Computed values

* AlC<sub>2</sub>TaTi<sub>2</sub> (P6<sub>3</sub>/mmc), (0001)-plane biaxial strain: -2.4%: DFT-LDA density of states within about 0.4 eV of the Fermi level 0.355 states/eV per atom
* Mn3FeAs4 (Pm): DFT (PBE) density of states within about 0.2 eV of the Fermi level 0.636 states/eV per atom, spin polarisation near the Fermi level -47.03 %, largest spin moment on one atom 2.056 μB